Calculated properties

With HSE06 hybrid DFT, we obtain for ScRhGe in P-62m, #189 a density of states within about 0.2 eV of the Fermi level of 0.250 states/eV per atom.

Calculations on MnFeHfSn2 in I-4m2, #119 with PBEsol+DMFT yield a largest lasting moment of a d shell in the paramagnet of 3.229 μB and a largest instantaneous moment of a d shell of 3.429 μB.

With HSE06 hybrid DFT, we obtain for Y2Pt5Si2 in P4/mmm, #123 a formation energy of -1.27 eV/atom.

Calculations on NaPrRuH6 in P4/nmm with HSEsol yield a largest spin moment on one atom of 1.908 μB.

With DFT (PBEsol), we obtain for ZnTiF6 in Fm-3m (at 8 GPa) a theoretical band gap of 4.14 eV.

Calculations on In9SnBi2 in P4/mmm, #123 (-1% biaxial strain in the (001) plane) with PET-MAD-S 1.6 (machine-learned potential) yield a volume of 27.2 Å³/atom.

With r2SCAN meta-GGA, we obtain for Ni8Mg in I4/mmm, #139 a net magnetic moment of 0.53 μB/atom.

With MN15-L, we obtain for C6H14Cl2N2O2Zn in P-1, #2 (at 6 GPa) a theoretical band gap of 4.48 eV.

Calculations on Sr2CrTaO6 in P4/mcc, #124 with evGW0@r2SCAN (remark: not the ground state) yield an onset of strong absorption (10 per μm) of 4.677 eV, a reflectance at 589 nm of 13.05 %, a refractive index at 589 nm of 2.131, an extinction coefficient at 589 nm of 0.000, a refractive index at 193 nm of 2.500 and an extinction coefficient at 193 nm of 0.639.

Calculations on rhombohedral cadmium metastannate (+2.4% uniaxial strain along [1-100]) with evGW@r2SCAN yield a theoretical band gap of 2.89 eV. In experiments on unstrained CdSnO3 (ilmenite, R-3), the band gap is 3.07 eV.

With r2SCAN meta-GGA, we obtain for In5AlP4Sb2 in Pmm2, #25 a hole mass (harmonic mean over directions) of 0.135 m_e.

Calculations on Ba2FeF6 in I4/mmm, #139 (spins ferromagnetic) with HSE06 hybrid DFT yield a net magnetic moment of 0.44 μB/atom.

Calculations on HfNb4Se7Te3 in P3m1, #156 with OFR2 (remark: doubtful: it includes the strain energy of another functional's geometry) yield a formation energy of -0.87 eV/atom.

Calculations on Ti5VRhNi in Pmm2, #25 with r2SCAN meta-GGA yield a volume of 14.8 Å³/atom.

Calculations on BeMnO2 in I-42d with PET-OMat-S (machine-learned potential) (remark: not the ground state) yield an elastic constant C44 of 83.07 GPa, a Poisson's ratio (Hill average) of 0.348, a longitudinal speed of sound in a polycrystal of 7.307 km/s, a transverse speed of sound in a polycrystal of 3.526 km/s and an elastic Debye temperature of 549.4 K.

Calculations on C18H4F4N4S4 in P-1 (at 3 GPa) with r2SCAN+rVV10 yield a hole mass (harmonic mean over directions) of 1.259 m_e.

With DFT (PBEsol), we obtain for Mg2Be4Se3Te3 in P3m1, #156 (on the lattice of Cd2Be4Se3Te3) a hole mass (harmonic mean over directions) of 0.443 m_e.

Calculations on Co4Fe in R-3m with r2SCAN meta-GGA yield a formation energy of -0.02 eV/atom.

With vdW-DF-C09, we obtain for Cd5S4Se in I4/m, #87 (+1% uniaxial strain along [001]) a volume of 20.7 Å³/atom.

Calculations on InFeIr2 in Fm-3m with DFT (PBEsol) yield a density of states within about 0.2 eV of the Fermi level of 0.960 states/eV per atom, a mean Fermi velocity of 1.863 10⁵ m/s, a spin polarisation near the Fermi level of -80.67 %, a shear modulus (Hill average) of 44.03 GPa, a Young's modulus (Hill average) of 124.1 GPa and an elastic constant C11 of 243.2 GPa.

With DFT (PBEsol), we obtain for MnFe in Cmmm, #65 (-2.4% biaxial strain in the (010) plane) (remark: doubtful) a net magnetic moment of 0.01 μB/atom.

With HSE06 hybrid DFT, we obtain for YScTl2S4 in P2/m, #10 a formation energy of -1.58 eV/atom.

Calculations on LaMnSiN in P4/nmm, #129 (-1.2% uniaxial strain along [001]) with DFT-LDA yield a volume of 14.8 Å³/atom.

With HSE06 hybrid DFT, we obtain for PdAgSn4 in P4/mmm, #123 a volume of 24.1 Å³/atom.

Calculations on RbCoCrF6 in P312 with r2SCAN meta-GGA yield a net magnetic moment of 0.67 μB/atom.

With MACE-MPA-0 (machine-learned potential), we obtain for Nb2Fe3Co in R-3m a shear modulus (Hill average) of 50.91 GPa, a Young's modulus (Hill average) of 138.9 GPa, an elastic constant C11 of 245.1 GPa, an elastic constant C12 of 134.6 GPa, an elastic constant C13 of 127.9 GPa and an elastic constant C33 of 258.4 GPa.

With r2SCAN meta-GGA, we obtain for Fe9Al2Ge in P-3m1, #164 a density of 7.189 g/cm³, a mean distance to the nearest neighbour of 2.569 Å, a lattice constant a of 5.155 Å, a lattice constant c of 6.316 Å and a mean distance from the Ge site to its 12 nearest neighbours of 2.578 Å.

Calculations on Sr2GeS3 in C2/c, #15 with r2SCAN meta-GGA yield a median energy of the optical transitions of 5.147 eV.

Calculations on ZnBr3 in C2, #5 with DFT (PBEsol) (remark: without LO-TO splitting) yield a highest zone-center phonon frequency of 225 cm-1.

With BEEF-vdW, we obtain for SrBa2YTe4 in P2/m, #10 a density of states within about 0.2 eV of the Fermi level of 0.340 states/eV per atom.

Calculations on Sc2FeZn4Ge2 in I4/mmm with GAM yield a net magnetic moment of 0.24 μB/atom.

With SCAN+rVV10, we obtain for In3Ga2P5 in P4/mmm, #123 (remark: doubtful: it includes the strain energy of another functional's geometry) a formation energy of 0.11 eV/atom.